Q: What does r²SCAN+rVV10 give for ZnO in the layered hexagonal phase constrained to stay flat, with S replacing 8.33% of the anions (stress-free, Zn48O44S4 cell)?
A: The average AIM (Bader) charge of Zn is 1.28 e, the average AIM (Bader) charge of O is -1.31 e and the average AIM (Bader) charge of S is -1.01 e.

Q: What does r²SCAN+rVV10 give for rs-ZnO with 25 cation% Li and 25 cation% Ga (stress-free, one quasi-random Zn24Li12Ga12O48 cell)?
A: The average AIM (Bader) charge of Zn is 1.33 e, the average AIM (Bader) charge of Ga is 1.96 e, the average AIM (Bader) charge of Li is 0.90 e and the average AIM (Bader) charge of O is -1.38 e.

Q: What does r²SCAN+rVV10 give for layered hexagonal (held flat) Zn0.67Mg0.33O with uncompensated vacancies on 4.17% of the O sites (stress-free, one quasi-random Zn32Mg16O46 cell)?
A: The average AIM (Bader) charge of Zn is 1.22 e, the average AIM (Bader) charge of Mg is 1.74 e and the average AIM (Bader) charge of O is -1.45 e.

Q: What does r²SCAN+rVV10 give for layered hexagonal (held flat) ZnO with Ce on 4.17% of the cation sites and compensating vacancies on 4.17% of the cation sites (stress-free, one quasi-random Zn44Ce2O48 cell)?
A: The average AIM (Bader) charge of Zn is 1.31 e, the average AIM (Bader) charge of Ce is 2.30 e and the average AIM (Bader) charge of O is -1.30 e.

Task: estimate the r²SCAN+rVV10 result for planar-constrained hexagonal h-ZnO with 16.7% of the cations replaced by Na and 16.7% by In (stress-free, one quasi-random Zn32Na8In8O48 cell).
Answer: average AIM (Bader) charge of Zn 1.30 e, average AIM (Bader) charge of Na 0.85 e, average AIM (Bader) charge of In 1.87 e and average AIM (Bader) charge of O -1.32 e